Simulation summary

formula, space group, system, theory, result
In₃GaTe₂Se₂, P3m1, uniaxially strained by +1% along [11̄00], r2SCAN+D3(BJ), lattice constant a 4.135 Å; lattice constant c 34.30 Å; density 5.444 g/cm³; mean distance to the nearest neighbour 2.678 Å; shortest distance from In to its first shell of neighbours 2.603 Å; longest distance from In to its first shell of neighbours 2.806 Å
FeCoB₂, P2₁/m, -, DFT-PBEsol, lattice constant a 3.921 Å; lattice constant b 3.002 Å; lattice constant c 5.182 Å; density 7.425 g/cm³; mean distance to the nearest neighbour 1.950 Å; β of the conventional cell 90.65 °
PbGeAs₂, R3m, -, PBE+D3(BJ), lattice constant a 3.967 Å; lattice constant c 26.24 Å; density 5.987 g/cm³; mean distance to the nearest neighbour 2.530 Å
K₆Na₃MnBi₄, P6₃/mmc, -, DFT-PBE, lattice constant a 10.48 Å; lattice constant c 10.85 Å